optB86b-vdW predicts that the ML WSe2/ML Ga2Se3 vdW heterostructure (Ga2Se3 in the polar α-In2Se3 phase) ((2×2)/(√3×√3)R30° supercell, polar layer strained to match, polarization pointing away from WSe2 on its octahedral side) (remark: not checked against measurements) has an out-of-plane electrostatic potential difference Δφ, vacuum above minus below of -0.986 V.

HSE06-D3(BJ) on r²SCAN+rVV10 geometries predicts that a single GaSe sheet placed on a single polar sheet of CuBiP2Se6 (GaSe(√3×√3)/polar layer(1×1), interlayer twist 30°, polar layer strained to commensurability, its Cu-free face at the interface, its dipole away from the interface) (remark: not checked against measurements) has an out-of-plane electrostatic potential difference Δφ, vacuum above minus below of -0.309 V.